DFT results

Formula; System; Theory; Remark; Result
SiO2(101) surface (α-cristobalite) bearing 4.9 OH/nm² as single silanols; "reaction O-H* + Ir(MeCp)(chd) → O-Ir(chd)* + MeCpH (first ligand exchange; chd = 1,3-cyclohexadiene), 1.63 nm² supercell"; r2SCAN+rVV10; not checked against measurements; "ΔE_ads before reaction (negative if bound) -0.92 eV; ΔE_rxn from the separated reactants to the separated products 1.49 eV; reaction energy at the most stable site found, from separated reactants to separated products 1.15 eV; ΔE_rxn from the separated reactants to the adsorbed products, prior to desorption -0.01 eV; desorption energy of the gas-phase product 1.50 eV"
Mo(110), with half a layer of O in threefold hollows (2×1); reaction Ti(NMe2)4 → Ti(NMe2)3* + NMe2* (dissociative adsorption), 1.12 nm² cell; r2SCAN+rVV10; not checked against measurements; "ΔE_ads before reaction (negative if bound) -2.24 eV; energy of the product relative to the separated reactants -2.62 eV; reaction energy at the most stable site found, from separated reactants to product -3.47 eV"
dimer-reconstructed Si(100)-(2×1) surface with each dimer atom capped by one H; "etch step H2O2(g) → H2O (near the surface, with no covalent bond to it) + O (on a further Si and a further Si), with the surface's Si-Si parted (the first reaction of H2O2 near the Si-Ge back bond of (*Ge)2(*SiH)SiH; Ge in place of two of the site's Si neighbours), 1.18 nm² supercell"; HSE06-D3(BJ)//r2SCAN+rVV10; not checked against measurements; "adsorption energy of the reactant in the initial state, negative when bound -0.26 eV; E(product) − E(separated reactants) -4.79 eV"
clean Si0.75Ge0.25(001)-(2×1) surface; reaction Si2H6(g) → Si2H5* + H* (dissociative adsorption) at the two atoms of one dimer (bare Si and bare Si), 2.41 nm² supercell; rev-vdW-DF2//r2SCAN+rVV10; "not checked against measurements; one random arrangement of the alloy"; "ΔE_ads before reaction (negative if bound) -0.58 eV; energy of the product relative to the separated reactants -2.23 eV"
otherwise H-terminated 4H-SiC(000-1) with bilayer steps; reaction Al(CH3)3(g) → Al(CH3)2* + CH3* (dissociative adsorption) at two neighbouring atoms of a step's edge (bare Si and bare Si), 2.62 nm² supercell; RPBE//r2SCAN+rVV10; "not checked against measurements; a structure isn't fully relaxed; its electronic state is in doubt"; "ΔE_ads before reaction (negative if bound) -0.49 eV; energy of the product relative to the separated reactants -1.80 eV"
m-HfO2(-111) (clean); reaction HfCp(NMe2)3 → Hf(C5H5)(NMe2)2* + NMe2* (dissociative adsorption), 1.31 nm² supercell; RPBE//r2SCAN+rVV10; "not checked against measurements; a more strongly bound state lies off this path"; ΔE_ads before reaction (negative if bound) 1.04 eV
hydroxyl-terminated α-Al2O3(0001), 15.3 bridging OH per nm²; reaction O-H* + AlMe3 → O-AlMe2* + CH4 (first ligand exchange), 1.37 nm² supercell; rev-vdW-DF2//r2SCAN+rVV10; not checked against measurements; "ΔE_ads before reaction (negative if bound) -1.49 eV; ΔE_rxn from the separated reactants to the separated products -2.36 eV; ΔE_rxn from the separated reactants to the adsorbed products, prior to desorption -2.56 eV; desorption energy of the gas-phase product 0.20 eV"
β-phase Si3N4(0001) with surface group densities of 6.0 nm⁻² (NH2) and 6.0 nm⁻² (NH); reaction N-H* + SiI4 → N-SiI3* + HI (first ligand exchange), 1.50 nm² supercell; HSE06-D3(BJ)//r2SCAN+rVV10; not checked against measurements; "ΔE_ads before reaction (negative if bound) -0.72 eV; ΔE_rxn from the separated reactants to the separated products -0.63 eV; ΔE_rxn from the separated reactants to the adsorbed products, prior to desorption -1.19 eV; desorption energy of the gas-phase product 0.57 eV"
Ge(001)-(2×1) with all other surface sites capped by H; "reaction C2H4(g) → C2H4* (addition to dangling bonds; one C atom bonds to each site) at the two atoms of one dimer (bare Ge and bare Ge), 2.56 nm² supercell"; HSE06-D3(BJ)//r2SCAN+rVV10 with a ωB97M-V cluster correction; not checked against measurements; "ΔE_ads before reaction (negative if bound) -0.67 eV; energy of the product relative to the separated reactants -1.52 eV"
otherwise H-covered Si(001)-2×1; reaction Ge2H6(g) → GeH3* + GeH3* (dissociative adsorption) at the two atoms of one dimer (bare Ge and bare Ge), 2.36 nm² cell; HSE06-D3(BJ)//r2SCAN+rVV10; not checked against measurements; "ΔE_ads before reaction (negative if bound) -0.66 eV; energy of the product relative to the separated reactants -2.45 eV"
bare tetragonal SrTiO3(001), TiO2-ended; "etch step *Ti + *OH + HCl(g) → *Ti-Cl + H2O(g) (HCl turning OH into H2O, with its Cl going to Ti; once the site has reacted with 1 HCl), 1.21 nm² cell"; HSE06-D3(BJ)//r2SCAN+rVV10; not checked against measurements; "adsorption energy of the reactant in the initial state, negative when bound -0.94 eV; ΔE_rxn (separated reactants → separated products) 0.14 eV; reaction energy from the separated reactants to the separated products, at the best site found -0.10 eV; ΔE_rxn (separated reactants → adsorbed products, before desorption) -1.09 eV"
bare (-111) surface of monoclinic ZrO2; ligand transfer O* + Hacac → O-H* + acac*, which hands acac to a top Zr atom (originally bonded to 6 O), 1.33 nm² supercell; HSE06-D3(BJ)//r2SCAN+rVV10; not checked against measurements; "adsorption energy of the reactant in the initial state, negative when bound -1.68 eV; E(product) − E(separated reactants) -2.50 eV; reaction energy (from the separated reactants to the product, in the surface's lowest form found) -2.64 eV"
hydroxylated ZnO (wurtzite) (0001), 5.6 bridging OH/nm^2; reaction O-H* + Sn(NMe2)4 → O-Sn(NMe2)3* + HNMe2 (first ligand exchange), 1.08 nm² supercell; RPBE//r2SCAN+rVV10; "not checked against measurements; the polar slab has an unscreened field"; "ΔE_ads before reaction (negative if bound) 0.43 eV; ΔE_rxn from the separated reactants to the separated products -0.28 eV; reaction energy at the most stable site found, from separated reactants to separated products -0.24 eV; ΔE_rxn from the separated reactants to the adsorbed products, prior to desorption 0.25 eV; desorption energy of the gas-phase product -0.52 eV"
AlN(10-10) with NH2 and H coadsorbed on all surface Al and N sites, respectively (one per site); "reaction N-AlMe(OiPr)* + N → N-Al(OiPr)(CH2)* + NH (hydrogen abstraction by a radical; following N-H* + AlMe2(OiPr) → N-AlMe(OiPr)* + CH4; the grafted Al is bonded to one N and one NH2 of the surface), cell area 0.93 nm²"; rev-vdW-DF2//r2SCAN+rVV10; "not checked against measurements; no other adsorption site was searched"; pre-reaction adsorption energy (negative = energetically favorable) -0.24 eV
five-coordinate site of α-AlF3(01-12); ligand transfer F* + BBr3 → Br* + BFBr2, which hands Br to a top Al atom (originally bonded to 5 F), 1.92 nm² supercell; r2SCAN+rVV10; not checked against measurements; "adsorption energy of the reactant in the initial state, negative when bound -1.15 eV; ΔE_rxn (separated reactants → adsorbed products, before desorption) -1.35 eV"
Ru(0001), with a quarter layer of O in hcp hollows (2×2); reaction Hf(NMe2)4 → Hf(NMe2)3* + NMe2* (dissociative adsorption), 1.01 nm² cell; r2SCAN+rVV10; not checked against measurements; "ΔE_ads before reaction (negative if bound) -3.22 eV; energy of the product relative to the separated reactants -3.06 eV; reaction energy at the most stable site found, from separated reactants to product -3.55 eV"